- W2C (P-31m, No. 162), V_W–O complex, O next to 3 W and 1 C: PBEsol on rescaled r2SCAN geometries (remark: not checked against measurements) binding energy Eb between the vacancy and the O interstitial (zero-point vibrations omitted, positive if binding is favourable) 1.47 eV, zero-point-corrected vacancy binding energy E_bind of interstitial O (ZPE from r2SCAN, positive when binding is favorable) 1.47 eV